Computed values

With r2SCAN meta-GGA, we obtain for As2O8Sr3 [No. 166] a Pugh's ratio B/G of 2.08, a longitudinal wave velocity of 5.52 km s⁻¹, a shear sound velocity of 2.99 km s⁻¹, an average speed of sound of 3.33 km s⁻¹, a Debye temp. of 413 K and a minimum phonon thermal conductivity of 1.1 W m-1 K-1.
Calculations on Co6CuTi5 [No. 71] with r2SCAN meta-GGA (remark: metallic, and in good metals electrons carry most of the heat) yield a Pugh's ratio B/G of 1.91, a longitudinal wave velocity of 6.29 km s⁻¹, a shear sound velocity of 3.49 km s⁻¹, an average speed of sound of 3.89 km s⁻¹, a Debye temp. of 495 K and a minimum phonon thermal conductivity of 1.4 W m-1 K-1.
With r2SCAN meta-GGA, we obtain for V2Cr4Al3C3 [C2/c] (remark: metallic, and in good metals electrons carry most of the heat) a Pugh's ratio B/G of 1.19, a longitudinal wave velocity of 8.03 km s⁻¹, a shear sound velocity of 5.05 km s⁻¹, an average speed of sound of 5.56 km s⁻¹, a Debye temp. of 734 K and a minimum phonon thermal conductivity of 2.0 W m-1 K-1.
Calculations on AgAlCa4 [No. 123] with r2SCAN meta-GGA (remark: metallic, and in good metals electrons carry most of the heat) yield a Pugh's ratio B/G of 1.65, a longitudinal wave velocity of 4.33 km s⁻¹, a shear sound velocity of 2.51 km s⁻¹, an average speed of sound of 2.78 km s⁻¹, a Debye temp. of 263 K and a minimum phonon thermal conductivity of 0.53 W m-1 K-1.